First-principles data

[optB88-vdW] AlIn2P3 (C222), neutral aluminum interstitial, 24-atom supercell, elemental reference states (remark: doubtful: it includes the strain energy of another functional's geometry): formation enthalpy = 3.73 eV
[PBEsol+D3(BJ)] Al3P2As (P3m1), neutral aluminum-on-phosphorus antisite defect (site 1 of 2), 24-atom supercell, elemental reference states (remark: doubtful: it includes the strain energy of another functional's geometry): formation enthalpy = 3.89 eV
[r²SCAN] Pd3Cu3Sn2 (Pmm2), neutral Pd vacancy (site 2 of 2), 32-atom cell, from the pure elements: formation enthalpy = 1.03 eV
[r²SCAN] Be2SrPAs (I4mm), neutral missing arsenic atom, 25-atom supercell, elemental reference states: formation enthalpy = 3.28 eV
[r²SCAN] Ti2Hf3S4Se6, neutral missing sulfur atom (site 2 of 4) in a sheet, 30-atom supercell, elemental reference states: formation enthalpy = 3.21 eV
[optB88-vdW] In2CdSeTe3 (P1), neutral missing indium atom (site 1 of 2), 35-atom supercell, elemental reference states (remark: doubtful: it includes the strain energy of another functional's geometry): formation enthalpy = 2.67 eV
[AM05] SnIn2Ni6Sb (P-6m2), neutral missing nickel atom (next to 3 In, 5 Ni and 3 Sn), 30-atom supercell, elemental reference states (remark: doubtful: it includes the strain energy of another functional's geometry): formation enthalpy = 0.93 eV
[rVV10] Rh2BaF12 (P-1), neutral missing fluorine atom (site 1 of 6), 30-atom supercell, elemental reference states: formation enthalpy = 2.41 eV
[vdW-DF2] YPt2B2C (yttrium platinum borocarbide) (I4/mmm), neutral carbon interstitial, 30-atom supercell, elemental reference states: formation enthalpy = 1.98 eV
[HSE] PdMnO4 (P2_1/c), neutral manganese-on-palladium antisite defect, 36-atom supercell, elemental reference states (remark: doubtful: it includes the strain energy of another functional's geometry): formation enthalpy = -4.04 eV
[r²SCAN] In3GaAl4Sb8 (Pm), neutral In vacancy (site 3 of 3), 32-atom cell, from the pure elements: formation enthalpy = 2.65 eV
[r2SCAN+D3(BJ)-ATM] La5PSe4 (I4/mmm), neutral missing lanthanum atom (next to 1 P and 5 Se), 30-atom supercell, elemental reference states: formation enthalpy = 2.87 eV
[r2SCAN+SOC] ScYSb2 (P-3m1), neutral antimony interstitial, 36-atom supercell, elemental reference states (remark: doubtful: it includes the strain energy of another functional's geometry): formation enthalpy = 2.62 eV
[SCAN+rVV10] Nb2ZrC3 (Immm), neutral nitrogen in an interstitial position, 30-atom supercell, elemental reference states (remark: doubtful: it includes the strain energy of another functional's geometry): formation enthalpy = 2.79 eV
[r²SCAN] Al6CuPdBa2 (R-3m), neutral missing aluminum atom, 40-atom supercell, elemental reference states: formation enthalpy = 1.10 eV
[r2SCAN+SOC] Sn2CaS4 (Ama2), neutral missing sulfur atom (3-fold site), 28-atom supercell, elemental reference states: formation enthalpy = 1.24 eV
[GGA-PBEsol] Al4Pt2Co (R-3m), neutral aluminum interstitial, 28-atom supercell, elemental reference states: formation enthalpy = 1.56 eV
[r2SCAN+rVV10] Cr2FeKO8 (C2/m), neutral missing chromium atom, 36-atom supercell, elemental reference states (remark: not the ground state; doubtful: it includes the strain energy of another functional's geometry): formation enthalpy = 9.77 eV
[GGA-PBEsol] BiMg8 (I4/mmm), neutral missing bismuth atom, in the magnesium-rich limit, using a cell of 72 atoms: formation enthalpy = 1.19 eV
[DFT-LDA] SnLiBr3, neutral missing lithium atom in a sheet, 20-atom supercell, elemental reference states (remark: doubtful: it includes the strain energy of another functional's geometry): formation enthalpy = 3.33 eV
[HSE] Ca2Pt3PdSi4 (C222), neutral Pd-on-Ca antisite, 30-atom cell, from the pure elements (remark: doubtful: it includes the strain energy of another functional's geometry): formation enthalpy = 2.34 eV
[MS0] Ir4La2SbAs3 (P-4m2), neutral missing iridium atom (site 2 of 3), 30-atom supercell, elemental reference states (remark: doubtful: it includes the strain energy of another functional's geometry): formation enthalpy = 0.31 eV
[rSCAN] V6IrAl (Pm-3), neutral V-on-Ir antisite, 32-atom cell, from the pure elements (remark: doubtful: it includes the strain energy of another functional's geometry): formation enthalpy = 2.27 eV
[MACE-MPA-0 (machine-learned potential)] Ag12Zn3Al (P4/mmm), neutral Zn vacancy (site 2 of 2), 32-atom cell, from the pure elements: formation enthalpy = 0.80 eV
[r2SCAN+SOC] ZnSrSb2 (I4/mmm), neutral zinc-on-antimony antisite defect (8-fold site), 40-atom supercell, elemental reference states (remark: doubtful: it includes the strain energy of another functional's geometry): formation enthalpy = 0.66 eV
[GGA-PBEsol] Al3FeZr2 (R-3m), neutral missing iron atom, 24-atom supercell, elemental reference states: formation enthalpy = 1.77 eV
[vdW-DF3-opt1] GeSi13 (P1), neutral germanium-on-silicon antisite defect (site 7 of 7), in the germanium-rich limit, using a cell of 42 atoms (remark: doubtful: it includes the strain energy of another functional's geometry): formation enthalpy = 0.04 eV
[r²SCAN] PtCo2Rh (P4/mmm), neutral hydrogen in an interstitial position, 32-atom supercell, elemental reference states: formation enthalpy = 0.39 eV
[r²SCAN] Sn2NaKCl6 (R3), neutral missing potassium atom, 40-atom supercell, elemental reference states (remark: doubtful: it includes the strain energy of another functional's geometry): formation enthalpy = 3.99 eV
[r²SCAN] Zn5HgSe3Te3 (P3m1), neutral selenium-on-zinc antisite defect (site 3 of 5), 36-atom supercell, elemental reference states: formation enthalpy = 2.77 eV
[MS-PBEl] TaZr3Te8 (R-3m), neutral missing zirconium atom, 24-atom supercell, elemental reference states (remark: doubtful: it includes the strain energy of another functional's geometry): formation enthalpy = 4.46 eV
[r2SCAN+SOC] W4TiCN4 (Amm2), neutral missing nitrogen atom (site 4 of 4), 50-atom supercell, elemental reference states (remark: doubtful: it includes the strain energy of another functional's geometry): formation enthalpy = 3.78 eV